Calculated properties

[DFT (LDA)] tetragonal Mg₃Pt₁₂Ge in P4/mmm, tetragonal: density of states N(E) averaged over approximately E_F ± 0.4 eV = 0.704 states/eV per atom
[BEEF-vdW] tetragonal TiNi₂Si₂ in I4/mmm, tetragonal: density of states N(E) averaged over approximately E_F ± 0.4 eV = 0.692 states/eV per atom
[DFT-r2SCAN] cubic Laves phase TaCr₂, iron-for-tantalum substitution (Fe_Ta), substituted fraction x = 1/8: density of states N(E) averaged over approximately E_F ± 0.4 eV = 0.808 states/eV per atom, electron spin polarization in an energy window around E_F = 0.05 %, net spin magnetic moment per cell = 5.291 μ_B, highest spin moment of any atom = 3.217 μ_B
[DFT-HSE06] monoclinic HfZrTi₂Ni₄Si₄ in Cm, monoclinic: density of states N(E) averaged over approximately E_F ± 0.4 eV = 0.353 states/eV per atom